First-principles data

Calculations on the aqueous cleavage of the Si-O bond of Si-OH at a corner of the cube Si8O12, whose other corners bear H (a cluster model of SiO2) by water (helped by H3PO4) (explicit solvation by 3 further H2O, 1 mol dm⁻³ etchant, by an associative mechanism) with ωB97M-V/SMD//B3LYP-D4 (remark: this method missed its lab check) yield a ΔG‡ component at 25 °C from the electronic energy in vacuum of -40.4 kJ/mol, a continuum solvation contribution to the Gibbs energy of activation at 25 °C of 60.8 kJ/mol, a ΔZPE‡ at 25 °C of 1.3 kJ/mol, a thermal correction to ΔH‡ at 25 °C (ZPE not included) of -3.9 kJ/mol and a contribution of the entropy of activation to ΔG‡ at 25 °C (−TΔS‡) of 68.0 kJ/mol.

Calculations on the aqueous oxidation of the Si-As bond of SiF3-AsH2 (a cluster model of arsenic-doped silicon) by HO2⁻ (extra explicit H2O: 3, etchant: 1 mol/L, reaction type: multistep oxidation) with ωB97M-V/SMD//B3LYP-D4 (remark: this method missed its lab check) yield a ΔG‡ component at 25 °C from the electronic energy in vacuum of 42.2 kJ/mol, a continuum solvation contribution to the Gibbs energy of activation at 25 °C of 13.1 kJ/mol, a ΔZPE‡ at 25 °C of -6.4 kJ/mol, a thermal correction to ΔH‡ at 25 °C (ZPE not included) of 0.9 kJ/mol and a contribution of the entropy of activation to ΔG‡ at 25 °C (−TΔS‡) of -2.4 kJ/mol.

With ωB97M-V/SMD//B3LYP-D4, we obtain for the aqueous cleavage of the Zn-O bond of Zn(OH)(H2O)2-OZn(OH)(H2O)2 (a cluster model of an oxide of In, Ga, Zn or Sn, such as IGZO or ITO) by Cl⁻ (3 extra explicit H2O, [etchant] = 1 M, incoming ligand coordinates to the metal first) (remark: this method missed its lab check; the metal has fewer neighbors than in many solids, so may react far more easily than its film; the metal may hold too few waters; ωB97M-V's barriers on metals are below measured ones; forms with a further bridge, which can be much lower, were left out) a ΔG‡ component at 25 °C from the electronic energy in vacuum of 61.8 kJ/mol, a continuum solvation contribution to the Gibbs energy of activation at 25 °C of -9.8 kJ/mol, a ΔZPE‡ at 25 °C of -7.8 kJ/mol, a thermal correction to ΔH‡ at 25 °C (ZPE not included) of 1.2 kJ/mol and a contribution of the entropy of activation to ΔG‡ at 25 °C (−TΔS‡) of -3.2 kJ/mol.

Calculations on the aqueous oxidation of the Ge-Ge bond of GeH3-GeH3 (a cluster model of germanium) by H2O2 with NH3 (3 extra waters included explicitly, relative to the preassociated etchant at 1 M, single-step oxidation path) with ωB97M-V/SMD//B3LYP-D4 (remark: this method missed its lab check; ωB97M-V's barriers for Ge and SiGe are far above those from measured etch rates) yield a ΔG‡ component at 25 °C from the electronic energy in vacuum of 88.6 kJ/mol, a continuum solvation contribution to the Gibbs energy of activation at 25 °C of 3.5 kJ/mol, a ΔZPE‡ at 25 °C of 4.1 kJ/mol, a thermal correction to ΔH‡ at 25 °C (ZPE not included) of 0.5 kJ/mol and a contribution of the entropy of activation to ΔG‡ at 25 °C (−TΔS‡) of 50.3 kJ/mol.